Calculated properties

1. LiLaAlGe2 (space group I-4m2): derived from ABINIT (r²SCAN) and from the RPA on formation and cohesion (on r²SCAN's orbitals) RPA correction to the DFT formation energy 0.036 eV atom⁻¹
2. Sr$_{3}$Cu$_{2}$Sc$_{2}$O$_{5}$S$_{2}$ (space group I4/mmm): derived from our DFT code (r²SCAN) and from the RPA on formation and cohesion (on r²SCAN's orbitals) RPA correction to the DFT formation energy -0.04 eV atom⁻¹
3. tetragonal palladium oxide (space group P4$_{2}$/mmc): derived from our DFT code (r²SCAN) and from the RPA on formation and cohesion (on r²SCAN's orbitals) RPA correction to the DFT formation energy 0.026 eV atom⁻¹
4. ZrNi$_{2}$ZnAl$_{4}$ (space group I4/mmm): derived from ABINIT (r²SCAN) and from the RPA on formation and cohesion (on r²SCAN's orbitals) RPA correction to the DFT formation energy 0.021 eV atom⁻¹
5. BiMoO$_{4}$ (space group Cmcm): derived from our DFT code (r²SCAN) and from the RPA on formation and cohesion (on r²SCAN's orbitals) RPA correction to the DFT formation energy 0.108 eV atom⁻¹
6. Ni$_{2}$SiP (space group Pmc2$_{1}$): derived from VASP (r²SCAN) and from the RPA on formation and cohesion (on r²SCAN's orbitals) RPA correction to the DFT formation energy 0.092 eV atom⁻¹
7. Sc$_{2}$Mg$_{2}$Ni (space group I4/mmm): derived from VASP (r²SCAN) and from the RPA on formation and cohesion (on r²SCAN's orbitals) RPA correction to the DFT formation energy -0.006 eV atom⁻¹
8. Ti3AlC2 (space group P63/mmc): derived from our DFT code (r²SCAN) and from the RPA on formation and cohesion (on r²SCAN's orbitals) RPA correction to the DFT formation energy 0.063 eV atom⁻¹
9. Zr$_{6}$C$_{3}$O$_{2}$ (space group C2/m): derived from our DFT code (r²SCAN) and from the RPA on formation and cohesion (on r²SCAN's orbitals) RPA correction to the DFT formation energy 0.015 eV atom⁻¹
10. spinel HgAl$_{2}$S$_{4}$: derived from our DFT code (r²SCAN) and from the RPA on formation and cohesion (on r²SCAN's orbitals) RPA correction to the DFT formation energy -0.09 eV atom⁻¹
11. InTi$_{4}$N$_{3}$ (space group P6$_{3}$/mmc): derived from VASP (r²SCAN) and from the RPA on formation and cohesion (on r²SCAN's orbitals) RPA correction to the DFT formation energy 0.148 eV atom⁻¹
12. CaHfS3 (space group Pnma): derived from our DFT code (r²SCAN) and from the RPA on formation and cohesion (on r²SCAN's orbitals) RPA correction to the DFT formation energy 0.041 eV atom⁻¹
13. Sc$_{2}$CuS (space group Cmcm): derived from VASP (r²SCAN) and from the RPA on formation and cohesion (on r²SCAN's orbitals) RPA correction to the DFT formation energy 0.046 eV atom⁻¹